formula	space group	method	remark	result
VPd₂Ni	No. 123	SevenNet-l3i5 (machine-learned potential)	without LO-TO splitting	highest Γ-point phonon frequency 234 cm-1
Ag3Ga3S3Te2Se	P31m	rVV10	-	average volume per atom 24.7 A^3/atom